InSb, Cd incorporated on the In sublattice, 1 out of 16; mBJ (remark: doubtful); net spin magnetic moment per cell: 0.170 Bohr magnetons; highest spin magnetic moment among all atomic sites: 0.009 Bohr magnetons
AgCuIn$_4$ (I422); PW91; electronic DOS in a window of about ±0.4 eV centered on the Fermi energy: 0.373 states/eV per atom
Ge$_2$SeSn$_2$Te$_3$ (Cm), (010) surface plane, d$_{slab}$ = 8.6 Å; HSE06@PBE; computed E$_g$: 1.03 eV
Ge3C (R3m), neutral Ge vacancy (next to 1 C), 28-atom cell, Ge-rich; r²SCAN (remark: doubtful: it includes the strain energy of another functional's geometry); ΔE$_f$: 0.72 eV
ordered Si$_{0.5}$Ge$_{0.25}$Sn$_{0.25}$ (P3m1), Bi incorporated on the Ge sublattice, 1 out of 9; GGA-PBEsol; cell parameter a: 4.072 Å; cell length c: 6.772 Å; doped-site bond distance d$_{avg}$, averaged over the 4 nearest neighbours: 2.771 Å; per-atom volume change ΔV/V$_0$: 1.751 %
cubic InN, (110) surface plane, d$_{slab}$ = 5.3 Å; GGA-PBEsol; computed direct gap E$_g$,dir: 0.741 eV; vs experimental value: bulk InN (zincblende, F-43m): band gap = 0.61 eV (direct)
FePd (R-3m), (11-20) surface plane, d$_{slab}$ = 5.4 Å; SevenNet-0 (machine-learned potential); γ$_{surf}$: 2.09 J m-2
ordered In$_{0.25}$Ga$_{0.75}$Se (P3m1), neutral In vacancy defect, calculated in a cell of 32 atoms; PBE+D3(BJ) (remark: doubtful: the moment doesn't fit the electron count, so bands are partly filled on this k-mesh); computed HOMO-LUMO gap: 0.000 eV